Crystal	Case	Method	Remark	¹⁷O C_Q [MHz]
amorphous InGaZnO₄ (a-InGaZnO₄)	O atom (bonded to 1 In and 2 Ga; 3.35 Å from the defect) at interstitial H (charge +1; as a hydroxyl; nearest metals Ga at 2.4 Å, Ga at 2.5 Å, In at 2.5 Å, In at 2.6 Å and Zn at 3.3 Å)	LAK on r²SCAN geometries	such values missed their lab check; a learned potential made the glass	4.76